Simulation summary

Crystal	Case	Theory	Remark	Result
α-quartz SiO2(10-10) with 7.6 vicinal silanols per nm²	etch step (*O)3Si(OH) + HF(g) → (*O)3SiF + H2O(g) (HF replacing OH, with a neighbouring group of the surface as the proton's relay), 1.31 nm² slab model	RPBE//r2SCAN+rVV10	r2SCAN+rVV10 missed its lab check on barriers; a higher saddle may lie on the way	forward barrier from the adsorbed state 2.20 eV; TS energy relative to isolated reactants 1.88 eV; reverse activation energy relative to the adsorbed products 1.90 eV; overall activation barrier including desorption (largest uphill energy difference from any state to a later one) 2.20 eV
Si(100)-(2×1), with one H on each dimer atom	etch step (*Si)2(*SiH)SiF + HF(g) → (*Si)2SiF2 + *SiH2 (HF breaking the Si-Si dimer bond), 1.18 nm² cell	ωB97M-V//r2SCAN+rVV10 with a CCSD(T) cluster correction	r2SCAN+rVV10 missed its lab check on barriers	activation energy Ea, referenced to the adsorbed state 1.74 eV; transition state energy with respect to the separated reactants 1.39 eV; reverse barrier 2.96 eV